Formula & Space group & Case & Functional & Result \\
\hline
Ni3PdZn4As4 & P-43m & - & r²SCAN & electronic density of states near the Fermi level (within about 0.4 eV) 0.351 states/eV per atom; ω$_{max}$(Γ) of the simulation cell 230.8 cm-1; excess enthalpy over a mechanical mixture of F$\bar{4}$3m NiZnAs and F$\bar{4}$3m PdZnAs -1.357 meV per atom \\
Ca$_6$MgCd$_3$Al$_2$ intermetallic & I4mm, no. 107 & - & LDA & electronic density of states near the Fermi level (within about 0.4 eV) 0.619 states/eV per atom \\
AuSn$_2$Bi intermetallic & C2/m, no. 12 & - & optB86b-vdW & electronic density of states near the Fermi level (within about 0.4 eV) 0.520 states/eV per atom \\
Pt$_3$CdAg intermetallic & P2/m, no. 10 & - & r²SCAN & electronic density of states near the Fermi level (within about 0.4 eV) 0.531 states/eV per atom; modulus of rigidity (Hill average) 55.44 GPa; Young's modulus (Voigt–Reuss–Hill average) 151.7 GPa; ω$_{max}$(Γ) of the simulation cell 200.1 cm-1; excess enthalpy over a mechanical mixture of R$\bar{3}$m Pt$_3$Ag$_2$ and R$\bar{3}$m Pt$_3$Cd$_2$ -38.49 meV per atom; Poisson's ratio ν$_H$ in the Hill approximation 0.368 \\
Mg$_8$Cu$_2$AlZn intermetallic & P422, no. 89 & - & HSE06 & electronic density of states near the Fermi level (within about 0.4 eV) 0.316 states/eV per atom \\
vanadium tantalum hafnium carbide VTa$_4$HfC$_6$ & P$\bar{3}$m1, no. 164 & - & HSE06 & electronic density of states near the Fermi level (within about 0.4 eV) 0.284 states/eV per atom \\
titanium tin selenide TiSn$_3$Se$_8$ & P2/m, no. 10 & under uniaxial strain of +3.6% in the [100] direction & HSE06+D3(BJ) & electronic density of states near the Fermi level (within about 0.4 eV) 0.127 states/eV per atom; ΔE vs. the undeformed cell 9.338 meV per atom; uniaxial stress (+ tensile, − compressive) 3.452 GPa \\
Ni$_2$PtAg$_3$Bi$_6$ intermetallic & R$\bar{3}$, no. 148 & under biaxial strain of +1% in the (0001) plane & optB88-vdW & electronic density of states near the Fermi level (within about 0.4 eV) 0.416 states/eV per atom \\
Ta$_3$N$_2$S & P6$_3$/mmc, no. 194 & - & HSE06 & electronic density of states near the Fermi level (within about 0.4 eV) 0.430 states/eV per atom \\
Y$_3$HfAl$_8$ intermetallic & P3m1, no. 156 & - & PBEsol & electronic density of states near the Fermi level (within about 0.4 eV) 0.512 states/eV per atom; modulus of rigidity (Hill average) 71.46 GPa; Young's modulus (Voigt–Reuss–Hill average) 170.2 GPa; elastic stiffness constant C$_{11}$ 195.3 GPa; elastic stiffness constant C$_{12}$ 44.05 GPa; elastic stiffness constant C$_{13}$ 46.29 GPa \\
scandium trialuminide (ScAl$_3$) & R$\bar{3}$m, no. 166 & fixed YAl$_3$ cell & rSCAN & electronic density of states near the Fermi level (within about 0.4 eV) 0.374 states/eV per atom \\
Sr3AlO & Pm-3m & - & PBEsol & electronic density of states near the Fermi level (within about 0.4 eV) 0.704 states/eV per atom \\